DFT results

rhombohedral AuBiS2 (gold bismuth sulfide) (R-3m, No. 166), -1.5% biaxial strain in the (0001) plane / PET-OMat-S (machine-learned potential) / lowest Γ-point phonon frequency excluding acoustic modes (imaginary reported as negative): 40.76 cm-1